Simulation summary

Formula  Symmetry  System  Method  Remark  Result  experiment
Ge5SiN8  I-4  +1% biaxial strain in the (001) plane  PBEsol  -  mean electron effective mass 0.24 m_e  -
NiSi2  Fm-3m  under biaxial strain of +1.5% in the (001) plane  LDA  -  density of states within about 0.2 eV of the Fermi level 0.301 states/eV per atom; mean Fermi velocity 6.845 10⁵ m/s; energy relative to the unstrained cell 2.340 meV/atom; mean in-plane stress, positive in tension 1.998 GPa  -
Cd3SSe2  Cm  -1.5% uniaxial strain along [001]  HSE06@PBE  -  calculated smallest direct gap 1.554 eV  -
Y2O3  P-3m1  with the lattice vectors of La2O3  PBE  -  lowest optical phonon at the zone centre (negative if imaginary) -92.18 cm⁻¹; mean electronic relative permittivity 4.459  unstrained Y2O3 (Ia-3): electronic permittivity 3.72 (square of refractive index)
GeWTe3  -  sheet, on the lattice of GeCrTe3  HSEsol  doubtful: the step to a band edge, which was taken from another method's bands, may not hold here  ionization energy 4.63 eV  -
WMo2ReS8  -  freestanding sheet, in-plane strain: +1.2%, biaxial  PET-OMAD-S (machine-learned potential)  -  energy relative to the unstrained cell 3.745 meV/atom; mean in-plane stress, positive in tension 1.769 N/m  -
Ru2CuAl  Pmn21  +4.5% biaxial strain in the (001) plane  PET-OMAD-S (machine-learned potential)  -  volume 13.6 Å³/atom  -
HgZnS2  P3m1  P3m1 order with 38% unlike pairs  HSE06@PBE  -  calculated band gap 1.28 eV  -
TiReS2Se2  P3m1  -  LDA  -  density of states within about 0.2 eV of the Fermi level 0.789 states/eV per atom  -
FeNO4  Cmcm  -  r2SCAN  -  net magnetic moment 0.00 μB/atom  -
SnSi  Pmma  -  GFN1-xTB (tight binding)  -  volume 26.9 Å³/atom  -
GaBNAs  Pmm2  -  PBEsol  -  volume 13.4 Å³/atom  -